DFT results

Calculations on an isolated Hf atom on unsupported graphene with a carbon divacancy with RPBE on r2SCAN+rVV10 geometries (remark: the same calculation in r2SCAN+rVV10 missed its lab check) yield a binding energy (at its deepest site, against the free atom, positive if bound) of 6.93 eV, an energy relative to the free atom (at the transition state for passing through) of -4.96 eV, an energy relative to an adatom on the pristine sheet (at its deepest site) of -6.05 eV and an energy relative to an adatom on the pristine sheet (at the transition state for passing through) of -4.07 eV. Calculations on one In atom on free-standing graphene with a single C vacancy, at 6% biaxial tension with RPBE on r2SCAN+rVV10 geometries (remark: the same calculation in r2SCAN+rVV10 missed its lab check) yield a binding energy (at its deepest site, against the free atom, positive if bound) of 2.80 eV and an energy relative to the free atom (at the transition state for passing through) of -2.12 eV. With r2SCAN+rVV10, we obtain for free-standing monolayer 1H-MoS₂ with a 21.8°, S-S-bonded 5-7 tilt boundary and one adsorbed Bi atom (remark: this method missed its lab check) a binding energy (at its deepest site, against the free atom, positive if bound) of 0.82 eV, an energy relative to the free atom (at the transition state for passing through) of 1.82 eV, an energy relative to bulk Bi (at its deepest site) of 1.73 eV, an energy relative to bulk Bi (at the transition state for passing through) of 4.37 eV, an energy relative to an adatom on the pristine sheet (at its deepest site) of -0.50 eV and an energy relative to an adatom on the pristine sheet (at the transition state for passing through) of 2.15 eV. With rev-vdW-DF2 on r2SCAN+rVV10 geometries, we obtain for one Co atom on free-standing monolayer 1H-WSe2 with a vacancy of one W and three of its Se neighbours (cut from the upper face) (remark: the same calculation in r2SCAN+rVV10 missed its lab check) a binding energy (at its deepest site, against the free atom, positive if bound) of 5.38 eV, an energy relative to the free atom (at the transition state for passing through) of -5.14 eV, an energy relative to an adatom on the pristine sheet (at its deepest site) of -3.31 eV and an energy relative to an adatom on the pristine sheet (at the transition state for passing through) of -3.07 eV.